Simulation summary

According to r²SCANh, BaTiOF4 in Pc has a ΔE_f of -3.92 eV/atom.
According to r²SCAN+U, rhombohedral BiFeO3 in R3c has a ΔE_f of -1.53 eV/atom.
According to r²SCANh, La₃BeTiS₇ in P6₃, #173 has a ΔE_f of -2.15 eV/atom.
At the r2SCAN level, Co₅Ge₂B in I4/mcm, #140 shows a ΔE_f of -0.05 eV/atom.